Within r2SCAN+rVV10, a surface Pd atom (bonded to H and 9 Pd, and to Si of the adsorbate; 0.1 Å above the adsorbate-free surface's top heavy atom) beside reacted SiH2Cl2 (split into Cl2Si (on Pd) and 2 × H (on Pd)) on pristine palladium (111) substrate (coverage 0.95 per nm²) (remark: other products may be lower) is found to have a Pd–H bond length of 1.84 Å, a shortest Pd-Pd bond distance of 2.75 Å, a maximum Pd–Pd bond length of 2.85 Å and a bond length between surface Pd and adsorbate Si of 2.26 Å.